A C interstitial in α-Al2O3 (total spin moment of 1 μB in the +1 charge state and 0 μB in the 0 charge state, with a metastable structure in the +1 charge state) was studied in r2SCAN (remark: one charge is never the lowest (negative U); such values missed their lab check), where its emission width at 0 K (electron capture at charge +1) equals 0.82 eV and its emission width at 0 K (hole capture at charge 0) equals 0.76 eV. the aqueous complexation reaction [Ru(C3H4N2)(H2O)5]3+ + C3H4N2 = [Ru(C3H4N2)2(H2O)4]3+ + H2O (ligand, in any protonation state: imidazole) was studied in r²SCAN-D4/SMD//B3LYP-D4 with 12 explicit outer waters (remark: the same calculation in ωB97M-V/SMD missed its lab check; the method's mean absolute error on like measurements is 1.9 log units), where its log10 of the binding constant at 25 °C equals 9.3. Within r²SCAN with HSE06 band edges, H on the N site in Si2CN4 (Aea2) (on the 8b site with 1 C neighbours at a mean 1.21 Å, with chemical potentials relative to the elements of -0.71 eV for H and 0 eV for N) (remark: the host itself is unstable; the chemical potentials are unsure; not checked against measurements) is found to have a formation energy with Fermi level at valence band top (charge +2) of 0.80 eV, a formation energy with Fermi level at valence band top (charge +1) of 2.40 eV, a formation energy with Fermi level at valence band top (charge 0) of 3.03 eV, a formation energy with Fermi level at valence band top (charge -1) of 7.88 eV, a formation energy with Fermi level at valence band top (charge -2) of 12.36 eV and a formation energy with Fermi level in mid gap of 3.03 eV. Within PBEsol, the band of the Si-H stretch of SiH2 bonded to C and Ge (2 modes per cell) at the reacting site after the step SiH3CH3(g) → SiH2CH3* + H* (at the two atoms of one dimer (bare Si and bare Ge)) on clean Si(001)-2×1 (2.4 nm² cell) (remark: not checked against measurements; the product may have lower forms; rough, from few k-points) is found to have an infrared intensity (per cell, summed over both in-plane directions) of 210 km/mol. MgO (halite structure) (stress-free, space group Fm-3m) was studied in r²SCAN+rVV10 (remark: not checked against measurements), where its mean bond length of Mg equals 2.093 Å and its effective coordination number of Mg equals 6. Within DD-PBE0, interstitial F in amorphous InGaZnO4 (cooling rate of 270 × 10¹² K/s) (fluoride site in the -1 state, cation–F distances 1.99 Å (Zn), 2.09 Å (In), 2.36 Å (Zn), EF at the CB edge, vs. ½F2) (remark: a learned potential made the glass; not checked against measurements; one site in one model) is found to have a formation energy (charge -1) of -3.61 eV. Within r²SCAN+rVV10 with HSE06 band edges, Ga on Mo's site in 2H-MoS2 (P63/mmc) (in the growth that favours it most, with chemical potentials relative to the elements of -2.04 eV for Ga and -2.97 eV for Mo) (remark: a lower state may be missing; not checked against measurements) is found to have a formation energy with Fermi level at valence band top (charge -2) of 5.23 eV and a formation energy with Fermi level at valence band top (charge -3) of 6.67 eV. Within ωB97M-V//ωB97X-D3(BJ), gaseous PS2 (name: phosphorus disulfide) (remark: not checked against measurements; spin-contaminated) is found to have a vertical ionization energy of 9.27 eV. Within r²SCAN+rVV10, polar orthorhombic (Pca21) ZrO2 with Ga on 6.25% of the cation sites and Ta on 6.25% of the cation sites (stress-free, one Zr28Ga2Ta2O64 SQS, homogeneous ferroelectric reversal, oxygen shifting across the cation planes via the Pbcm phase) is found to have a volume per cation site (at the transition state) of 32.65 Å³ and a calculated band gap (at the transition state) of 4.18 eV. CH3C(CH2)CH2* → TMM* + H* on the Mo(111) surface (tmm: trimethylenemethane) was studied in rev-vdW-DF2 (remark: not checked against measurements), where its reaction energy (each species adsorbed separately) equals -0.43 eV. NH3 adsorbed on bare Rh(111) (coverage 1.01 per nm², intact) was studied in rev-vdW-DF2, where its shortest bond from adsorbate N to surface Rh equals 2.14 Å. Within HSE06-D3(BJ)//r²SCAN+rVV10, the reaction Hf(NEtMe)4 → Hf(NEtMe)3* + NEtMe* (Hf(NEtMe)4 = tetrakis(ethylmethylamido)hafnium) on clean a-HfO2 surface (A = 1.19 nm² per cell) (remark: r2SCAN+rVV10 missed its lab check on barriers; crowded by its periodic images; one patch of a glass that a learned potential made) is found to have a transition-state energy (relative to the separated reactants) of -3.56 eV. Within r²SCAN+rVV10//rev-vdW-DF2, SiF2I2* decomposition to SiF2I* + I* on the Si termination of C49-TiSi2(021) in the a < c < b cell setting (remark: the same calculation in rev-vdW-DF2 missed its lab check) is found to have an activation barrier from the adsorbed reactant of 0.24 eV and an energy of the transition state relative to the gas-phase reactant of -0.21 eV. the second transition state in the aqueous cleavage of the Si-Si bond of SiH-Si at a corner of a ten-atom cage cut from silicon and capped with H, as on a (111) face (a cluster model of silicon) by HF2⁻ (3 further explicit waters, etchant at 1 mol/L, associative path; at this point: Si-Si breaks and H transfer) was studied in B3LYP-D4/C-PCM, where its Si-Si distance (bond to the leaving group) equals 3.540 Å and its magnitude of the imaginary frequency equals 96 cm-1. Within DD-PBE0 on HSE06 geometries, a vacancy of B next to a vacancy of N in BN (F-43m) (charge -1, spin 1/2, about Cs symmetry, nucleus: B with 4 N at 1.52 to 1.59 Å, 1.52 Å from the atom with the most spin, mean of 2 alike) is found to have an isotropic ¹¹B hyperfine coupling a of -17.0 MHz, an axial ¹¹B hyperfine coupling b (A∥ = a + 2b) of 2.92 MHz, a quadrupole coupling eQVzz/h of ¹¹B of -0.48 MHz and a net spin on the atom (in its Voronoi cell) of -0.004 electrons. gaseous RuO2⁺ (doublet, cation of: ruthenium dioxide) was studied in B2GP-PLYP-D3(BJ)//ωB97X-D3(BJ), where its electronic energy of the quartet relative to the doublet equals 1.03 eV. interstitial H in amorphous Ga-Zn-O with an Ga/Zn atomic ratio of 1/2 (156-atom model no. 7) was studied in r²SCAN + transition-state theory (remark: a learned potential made the glass; not checked against measurements), where its ratio of the proton's diffusivity to the deuteron's (at 100 °C) equals 1.4, its ratio of the proton's diffusivity to the deuteron's (at 200 °C) equals 1.5, its ratio of the proton's diffusivity to the deuteron's (at 300 °C) equals 1.4 and its ratio of the proton's diffusivity to the deuteron's (at 400 °C) equals 1.4. Within PBEsol, Ru (P63/mmc) (in tension along [2-1-10], other stresses relaxed) (remark: the same calculation in r2SCAN missed its lab check) is found to have an ideal tensile strength (first peak of the true stress) of 32.1 GPa. Within RPBE on rescaled r²SCAN geometries, a free-standing 1.04 nm thick (100) film of RuAl (Pm-3m) (7 atomic layers, both faces Al-terminated, with 5.6 H atoms/nm² adsorbed in an ordered layer on the top face, 300 K, current along [010]) (remark: not checked against measurements) is found to have a ballistic conductance per width (Fermi level shifted by -0.2 eV) of 11.9 G₀/nm, a ballistic conductance per width (Fermi level shifted by -0.1 eV) of 11.8 G₀/nm, a ballistic conductance per width (Fermi level shifted by +0.1 eV) of 8.61 G₀/nm and a ballistic conductance per width (Fermi level shifted by +0.2 eV) of 7.60 G₀/nm. Within LAK, IrBi2 (P2_1/c) (at the r2SCAN equilibrium geometry, lattice constants ordered b < a < c) (remark: without dispersion, so weakly bound layers or chains may lie too far apart; its Fermi surface is small, so slight doping could change this greatly) is found to have a product ρλ of resistivity and mean free path (constant mean free path, from the conductivity's mean over directions) of 224 ×10⁻¹⁶ Ω m². The reaction H* + H* → H2(g) (recombinative desorption) at neighbouring atoms of two dimers in one row (Si-H and Si-H) on H-covered Si(001)-2×1, with one Sn atom just under the site (2.36 nm² cell) was studied in transition-state theory on rev-vdW-DF2//r²SCAN+rVV10 (remark: r2SCAN+rVV10 missed its lab check on barriers; its electronic state is in doubt), where its log10 of the rate constant of crossing the barrier in s⁻¹ (400 °C) equals -0.9, its log10 of the rate constant of crossing the barrier in s⁻¹ (600 °C) equals 2.7, its log10 of the rate constant of crossing the barrier in s⁻¹ (800 °C) equals 5.0 and its log10 of the rate constant of crossing the barrier in s⁻¹ (1000 °C) equals 6.6. One triplet O2 molecule in SiO2 glass (lowest-energy interstitial site of one cell, centre 3.03 Å from the nearest pristine host atom, shortest nonbonded contact O···O 3.00 Å, static configuration) was studied in r²SCAN+rVV10 (remark: a learned potential made the glass; the search can miss sites where the gas takes an electron or reacts), where its harmonic wavenumber of the guest with the glass held still (highest mode) equals 1630 cm-1, its harmonic wavenumber of the guest with the glass held still (2nd highest mode) equals 110 cm-1, its harmonic wavenumber of the guest with the glass held still (3rd highest mode) equals 100 cm-1, its harmonic wavenumber of the guest with the glass held still (4th highest mode) equals 70 cm-1 and its harmonic wavenumber of the guest with the glass held still (5th highest mode) equals 50 cm-1. An O atom (bonded to 1 In and 2 Ga at 1.83 to 2.13 Å) in amorphous InGaO_x (In/Ga = 1/2) (melt-quench model no. 2, without defects) was studied in HSE06 on r²SCAN geometries (remark: such values missed their lab check; a learned potential made the glass), where its quadrupole coupling C_Q of ¹⁷O equals 4.86 MHz. Within rev-vdW-DF2, SiH3N(CH3)2 adsorbed on W(110) (remark: this method missed its lab check) is found to have an adsorption energy (negative if bound) of -3.28 eV and a formation energy (against CH4(g), NH3(g), SiH4(g) and H2(g)) of -1.66 eV.